[TM] hafnium iridium antimonide (Hf6IrSb2) (P31m), In_Sb defect, 1 out of 6: electronic density of states near the Fermi level (within about 0.4 eV) = 0.694 states/eV per atom
[r2SCAN+SOC] Sc2PdAg intermetallic (Fm-3m), Va_Ag (q = 0) defect, 32-atom supercell: electronic density of states near the Fermi level (within about 0.4 eV) = 0.756 states/eV per atom
[DFT-LDA] Mg12RhIn3 intermetallic (P4/mmm): electronic density of states near the Fermi level (within about 0.4 eV) = 0.441 states/eV per atom
[SOGGA] CuFeSb (R-3m), Li substituting for Cu (6-fold site), 1 in 8: electronic density of states near the Fermi level (within about 0.4 eV) = 0.752 states/eV per atom, DOS spin polarization near EF = -42.03 %, net μ_spin per cell = 14.06 Bohr magnetons, maximum local spin moment = 1.904 Bohr magnetons
[mBEEF] strontium nickel aluminum germanide (Sr2Ni4AlGe3) (P-4m2), Va_Ge (q = 0) defect (4-fold site), 30-atom supercell: electronic density of states near the Fermi level (within about 0.4 eV) = 0.642 states/eV per atom
[r2SCAN+rVV10] CoAg intermetallic (P-3m1): electronic density of states near the Fermi level (within about 0.4 eV) = 0.596 states/eV per atom, DOS spin polarization near EF = -56.16 %, maximum local spin moment = 2.065 Bohr magnetons
[HSEsol] NiSbTe (P213): electronic density of states near the Fermi level (within about 0.4 eV) = 0.398 states/eV per atom
[DFT (PBEsol)] ZnIn2 (Fm-3m), Hg substituting for In, 1 in 16 (remark: doubtful): electronic density of states near the Fermi level (within about 0.4 eV) = 0.343 states/eV per atom